At the mTASK level, orthorhombic C6H3I3 (P2_12_12_1, orthorhombic) (under 4.5 GPa) (remark: doubtful) shows a harmonic average of the effective mass of holes over crystal directions of 1.133 m0.

At the non-SCC DFTB+LJ (tight binding) level, C38H22 (P21/c) (at 2 GPa) (remark: doubtful) shows a harmonic average of the effective mass of holes over crystal directions of 7.879 m0.

At the r²SCAN level, MgZrCoIn (F-43m) shows a harmonic average of the effective mass of holes over crystal directions of 1.036 m0, a GH of 51.72 GPa, a Young's modulus (Voigt–Reuss–Hill average) of 134.6 GPa, a C11 of 157.5 GPa and a C12 of 90.79 GPa.

According to PBEsol, PbMg7S6Se2 (P3m1) (remark: doubtful) has a harmonic average of the effective mass of holes over crystal directions of 5.226 m0.

According to PBEsol, scheelite-type barium molybdate (uniaxial [100] strain of +1.5%) has a harmonic average of the effective mass of holes over crystal directions of 2.980 m0, an E_strained − E_unstrained of 0.509 meV per atom and a tension-positive uniaxial stress of 0.762 GPa.

According to r²SCAN, GaAsO4 (P21/c) (on the lattice of ScAsO4) has a harmonic average of the effective mass of holes over crystal directions of 1.593 m0, a GH of 102.0 GPa, a Young's modulus (Voigt–Reuss–Hill average) of 246.5 GPa, a polycrystalline Poisson's ratio ν (Hill average) of 0.209 and a longitudinal wave velocity of the polycrystalline aggregate of 7.070 km/s.

According to TASK, tetragonal BaCuPTe4 (I-4, tetragonal) has a harmonic average of the effective mass of holes over crystal directions of 0.436 m0.

According to PBEsol, triclinic Au4AlGa3Te8 (gold aluminum gallium telluride) (P1, triclinic) (at the lattice parameters of Ag4AlGa3Te8) (remark: doubtful: the gap is so narrow that the bands may be inverted) has a harmonic average of the effective mass of holes over crystal directions of 0.363 m0.